rock-salt LaO in Fm-3m; SCAN; formation energy -3.08 eV per atom